At the DD-r²SCAN level, a vacancy of O next to interstitial H in bixbyite In2O3 (Ia-3) (net spin 1 μB at charge +2 and 0 μB at charge +1, in a metastable form at charge +2) (remark: one charge is never the lowest (negative U); the pair isn't bound at some charges; one vibration describes it poorly; the host also self-traps holes; from an extrapolated curve; such barriers missed their lab check, and real ones can be far lower) shows a Marcus hole-capture barrier, q = +1 of 0.00 eV.

At the PW6B95-D3(BJ)//ωB97X-D3(BJ) level, MoO2Br2 + SiH2Cl2 → MoO2(SiHCl2)Br + HBr (silylation, gas phase) (remark: not checked against measurements; a species has a lower, rearranged form) shows a molar reaction enthalpy ΔrH at T = 298 K of 118.3 kJ/mol.

According to DFT (r2SCAN), an In atom (bonded to 5 O; to 6 O without the defect; 2.83 Å from the defect) at interstitial H (charge +1; as a hydroxyl; nearest metals Ga at 2.3 Å, Zn at 2.4 Å, Zn at 2.6 Å, In at 2.8 Å and In at 2.8 Å) in amorphous InGaZnO4 (a-InGaZnO4) (remark: such values missed their lab check, which had only other elements; a learned potential made the glass; includes a lasting rearrangement of the glass) has a nuclear quadrupole interaction constant C_Q(¹¹⁵In) of 242 MHz and a quadrupolar asymmetry parameter ηQ of 0.63.

At the PW6B95-D3(BJ)//ωB97X-D3(BJ) level, the gas-phase oxidative addition MoI4 + HCl → MoHClI4 (remark: the same calculation in ωB97M-V missed its lab check on transition metals' reaction enthalpies) shows a molar reaction enthalpy ΔrH at T = 298 K of 90.9 kJ/mol.